First-principles data

At the r2SCAN+rVV10 level, Si(111), H-capped at every top Si atom, with Cl in place of 5.2 H per nm² (1.15 nm² cell) (remark: from a provisional projection) shows a mean Cl-Si ICOHP (added Cl bonded to 1 Si) of -6.99 eV and a mean Cl-Si bond order ICOBI (added Cl bonded to 1 Si) of 0.89.
At the r2SCAN+rVV10 level, β-Si3N4(0001) with 6.0 NH2 and 6.0 NH per nm², after replacing 2.0 NH2 per nm² by Cl (1.50 nm² cell) (remark: from a provisional projection) shows a mean Cl-Si ICOHP (added Cl bonded to 1 Si) of -6.95 eV and a mean Cl-Si bond order ICOBI (added Cl bonded to 1 Si) of 0.78.
According to r2SCAN+rVV10, 4H-SiC(0001), with one H on each top Si atom, after adsorbing 1.0 HCl per nm² (0.98 nm² cell) (remark: a rebuilt layer, which a real surface needn't reach; from a provisional projection; on the hexagonally stacked one of this polytype's two terraces) has a mean Cl-Si ICOHP (added Cl bonded to 1 Si) of -7.16 eV and a mean Cl-Si bond order ICOBI (added Cl bonded to 1 Si) of 0.83.